compound; space group; system; functional; electron affinity [eV]
Co2(SeO3)F2; Pnma; (010) surface, ending in F over Co, from the bulk band edges; r2SCAN+U; 3.1
RbH2PO3(0 1 0); P21/c; H (out of H2O) termination above Rb (out of RbO), half a layer of P2O2, O (out of RbO), 2 H, O, HO (out of H2O) and O, from the bulk band edges; r2SCAN; -0.6
CrPS4(1 1 1); C2/m; S termination above S and Cr, from the bulk band edges; HSE06; 4.2
Ca3Al2O6(1 0 3); I4/mmm; 2 O termination above Al and Ca, from the bulk band edges; r2SCAN; 1.3
ordered Mg0.5Zn0.5Se(1 0 2); I-42d; MgZnSe2 termination above MgZnSe2, from the bulk band edges; r2SCAN+rVV10; 3.6
Mg3ZnO4; Cmmm; (010) surface, ending in Mg2O2 over MgZnO2, from the bulk band edges; HSE06; 0.7
Cu2HgSiSe4(1 0 1); I-42m; half a layer of Hg termination above Se, from the bulk band edges; r2SCAN; 4.6
Ba7Fe(BO3)6(0 0 1); P-1; Ba termination above 3 O, from the bulk band edges; r2SCAN; 3.3
Cs2MnV2O6Br2(0 1 0); Cmm2; O termination above Cs, from the bulk band edges; HSE06; 2.5
ordered Sn0.5Ge0.5Se(1 1 0); Pmc21; Se termination above Se and SnGe, from the bulk band edges; HSE06; 4.2
CuAlTeO6; P42nm; (101) surface, ending in O over Cu, O, O and Te, from the bulk band edges; HSE06; 6.2
SrCaSn(PO4)2(0 0 1); P21/m; Sn termination above O, from the bulk band edges; r2SCAN; 1.2
Zn2SnSiP4(1 0 1); I-4; half a layer of Zn termination above P, from the bulk band edges; HSE06; 3.5
SnSe5(1 0 0); C2/m; 2 Se termination above SnSe, from the bulk band edges; r2SCAN+rVV10; 5.4
BaBiBS4; C2/m; (100) surface, ending in S over Bi, from the bulk band edges; r2SCAN; 3.2
scheelite-type CaSeO4(1 0 1); -; Ca termination above O, from the bulk band edges; r2SCAN; 2.4
GdVO4; I41/amd; (101) surface, ending in Gd over 2 O, from the bulk band edges; HSE06; 2.1
Gd6MoO12; R-3; (21-34) surface, ending in GdO2 over Gd4MoO8, from the bulk band edges; r2SCAN; 2.9
wurtzite CuH(21-30); -; CuH termination above CuH, from the bulk band edges; HSE06; 3.5
Y11Nb3O24(1 2 -1); P1; O termination above O, O and 5 O, from the bulk band edges; HSE06; 2.3
NiSb2O6(1 1 0); P42/mnm; 3 O termination above Ni2Sb4O6, from the bulk band edges; r2SCAN+U; 6.4
Cu2UO2(PO4)2(1 0 0); C2/m; half a layer of Cu termination above 2 O, from the bulk band edges; r2SCAN; 7.0
LuNb6Cl18; R-3; (10-11) surface, ending in Cl over 2 Cl, from the bulk band edges; HSE06; 5.0
C18H20Cu2I2N2O4S2(0 1 -2); P-1; H termination above H, O, C, H, H, HI, CH, H, C2OH and CNS, from the bulk band edges; HSE06; 4.1
Hg3ZrS2Cl6(1 0 0); P21/c; Cl termination above Cl and Zr, from the bulk band edges; r2SCAN+rVV10; 5.2
ScSbTe3(1 0 1); Pnma; Sb termination above half a layer of Te and Te, from the bulk band edges; r2SCAN+rVV10; 3.5
Eu2GeB2O8(1 1 0); Pbcn; O (out of GeO2) termination above GeO (out of GeO2) and BO, from the bulk band edges; r2SCAN; 7.0
ZnSbAsO6; P-31c; (10-13) surface, ending in half a plane of O over O, As, O, Zn, O, As, O, 2 O and SbO2, from the bulk band edges; r2SCAN; 6.0
Ge3F8(0 1 1); P21/c; Ge termination above F, from the bulk band edges; HSE06; 2.9
Ca3As2; P-3m1; (10-11) surface, ending in Ca over As, from the bulk band edges; r2SCAN+rVV10; 1.6
Sr3Ti2VO9(1 1 0); C2/m; half a layer of O termination above SrTiO, from the bulk band edges; HSE06; 4.4
Cu2NiSiO5(1 1 -1); C2/m; Cu termination above O, from the bulk band edges; HSE06; 3.9